First-principles data

When an O atom (bonded to 2 In and 1 Ga; 3.30 Å from the defect) at an O vacancy (charge 0; the missing O was bonded to 2 In and 1 Ga; nearest metals In at 1.7 Å, In at 1.9 Å, Ga at 2.6 Å, Ga at 3.1 Å and Ga at 3.4 Å) in amorphous In-Ga-Zn-O (In:Ga:Zn = 3:2:1) is calculated with r2SCAN (remark: such values missed their lab check; a learned potential made the glass), the ¹⁷O quadrupolar coupling constant C_Q is 4.47 MHz and the electric field gradient asymmetry parameter is 0.32.

When an O atom (bonded to 3 Ga; 3.27 Å from the defect) at an O vacancy holding one H (charge -1; as H on metal; the missing O was bonded to 1 In, 1 Ga and 1 Zn; nearest metals Zn at 1.5 Å, Ga at 1.8 Å, In at 2.0 Å, Ga at 2.7 Å and Zn at 3.5 Å) in amorphous In-Ga-Zn oxide (In:Ga:Zn = 2:1:1) is calculated with LAK on r2SCAN geometries (remark: such values missed their lab check; a learned potential made the glass; the structure isn't a minimum in HSE06; it may ionize in a larger cell; metals trap two of the electrons, and in HSE06 such forms are almost never as stable as charge +1), the ¹⁷O quadrupolar coupling constant C_Q is 3.79 MHz.

When an O atom (bonded to 3 Ga; 3.90 Å from the defect) at interstitial H (charge +1; as a hydroxyl; nearest metals Ga at 2.5 Å, Ga at 2.6 Å, In at 2.7 Å, Ga at 3.2 Å and Ga at 3.4 Å) in indium gallium oxide (amorphous, 1 In per 5 Ga) is calculated with LAK on r2SCAN geometries (remark: such values missed their lab check; a learned potential made the glass; includes a lasting rearrangement of the glass), the ¹⁷O quadrupolar coupling constant C_Q is 3.54 MHz.

We ran LAK on r2SCAN geometries on an O atom (bonded to 2 In and 1 Ga; 3.16 Å from the defect) at interstitial H (charge +1; as a hydroxyl; nearest metals In at 2.5 Å, In at 2.6 Å, In at 2.8 Å, Ga at 2.9 Å and In at 3.0 Å) in indium gallium oxide (amorphous, 2 In per 1 Ga) (remark: such values missed their lab check; a learned potential made the glass; includes a lasting rearrangement of the glass) and found that its ¹⁷O quadrupolar coupling constant C_Q is 2.91 MHz.

We ran r2SCAN on an O atom (bonded to 1 In and 3 Zn at 1.96 to 2.47 Å) in indium zinc oxide (amorphous, 1 In per 3 Zn) (quenched sample no. 5, free of defects) (remark: such values missed their lab check; a learned potential made the glass) and found that its ¹⁷O quadrupolar coupling constant C_Q is -2.30 MHz and its electric field gradient asymmetry parameter is 0.77.

We ran HSE06 on r2SCAN geometries on an O atom (bonded to 2 In and 2 Zn at 1.97 to 2.22 Å) in amorphous In-Ga-Zn-O (In:Ga:Zn = 5:1:6) (quenched sample no. 5, free of defects) (remark: such values missed their lab check; a learned potential made the glass) and found that its ¹⁷O quadrupolar coupling constant C_Q is 3.12 MHz.

When an O atom (bonded to 2 In, 1 Ga and 1 Zn at 1.89 to 2.42 Å) in amorphous In-Ga-Zn-O (In:Ga:Zn = 10:1:1) (quenched sample no. 6, free of defects) is calculated with r2SCAN (remark: such values missed their lab check; a learned potential made the glass), the ¹⁷O quadrupolar coupling constant C_Q is 4.05 MHz and the electric field gradient asymmetry parameter is 0.75.

When an O atom (bonded to 2 Ga and 1 Zn; 2.91 Å from the defect) at interstitial H (charge +1; as a hydroxyl; nearest metals Zn at 2.3 Å, Zn at 2.4 Å, Ga at 2.5 Å, Zn at 2.6 Å and Ga at 2.7 Å) in amorphous In-Ga-Zn oxide (In:Ga:Zn = 1:3:6) is calculated with HSE06 on r2SCAN geometries (remark: such values missed their lab check; a learned potential made the glass), the ¹⁷O quadrupolar coupling constant C_Q is 5.04 MHz.

When an O atom (bonded to 1 In, 1 Ga and 1 Zn; 2.71 Å from the defect) at interstitial H (charge -1; as H on metal; nearest metals Ga at 1.6 Å, Zn at 1.9 Å, Zn at 3.1 Å, In at 3.2 Å and In at 3.3 Å) in amorphous In-Ga-Zn-O (In:Ga:Zn = 2:1:3) is calculated with HSE06 on r2SCAN geometries (remark: such values missed their lab check; a learned potential made the glass; usually not the lowest form at this charge; includes a lasting rearrangement of the glass), the ¹⁷O quadrupolar coupling constant C_Q is 3.25 MHz.

When an O atom (bonded to 4 Zn; 3.19 Å from the defect) at an O vacancy with one H 3.5 Å away (charge -1; as H on metal; the missing O was bonded to 3 In and 1 Zn; the metals nearest to the vacant site are Zn at 1.5 Å, Zn at 1.7 Å, Zn at 1.8 Å, Zn at 2.4 Å and Zn at 3.2 Å) in amorphous InGaZnO4 (a-InGaZnO4) is calculated with r2SCAN (remark: such values missed their lab check; a learned potential made the glass; metals trap two of the electrons, and in HSE06 such forms are almost never as stable as charge +1; includes a lasting rearrangement of the glass), the ¹⁷O quadrupolar coupling constant C_Q is 0.93 MHz and the electric field gradient asymmetry parameter is 0.70.

When an O atom (bonded to 3 Ga; 3.43 Å from the defect) at interstitial H (charge +1; as a hydroxyl; nearest metals Ga at 2.4 Å, Ga at 2.4 Å, Ga at 2.8 Å, Zn at 3.0 Å and Ga at 3.1 Å) in amorphous In-Ga-Zn-O (In:Ga:Zn = 1:4:1) is calculated with LAK on r2SCAN geometries (remark: such values missed their lab check; a learned potential made the glass), the ¹⁷O quadrupolar coupling constant C_Q is 5.84 MHz.

We ran LAK on r2SCAN geometries on an O atom (bonded to 3 In and 1 Zn; to 2 In and 1 Zn without the defect; 3.04 Å from the defect) at interstitial H (charge -1; as a hydroxyl; nearest metals Ga at 2.3 Å, In at 2.8 Å, In at 2.8 Å, In at 2.9 Å and Ga at 2.9 Å) in amorphous In-Ga-Zn-O (In:Ga:Zn = 2:3:1) (remark: such values missed their lab check; a learned potential made the glass; metals trap two of the electrons, and in HSE06 such forms are almost never as stable as charge +1; includes a lasting rearrangement of the glass) and found that its ¹⁷O quadrupolar coupling constant C_Q is 1.93 MHz.